Calculated properties

amorphous InGaZnO₄ with a low mass density of 4.75 g cm⁻³, O atom (neighbours Ga at 1.85 Å (which has 4 O), Ga at 1.86 Å (4 O), Zn at 1.90 Å (3 O); 2.54 Å from the defect) at interstitial H (charge 0; as H on metal; nearest metals Zn at 1.7 Å, In at 2.6 Å, In at 2.8 Å, In at 3.0 Å and Ga at 3.2 Å); HSE06 on r2SCAN geometries (remark: a learned potential made the glass; the structure isn't a minimum in HSE06; this form is never the stable one in HSE06); site-projected s spin magnetisation (PAW sphere) 0.003 electrons; p-electron spin moment of the atom within its PAW sphere 0.082 electrons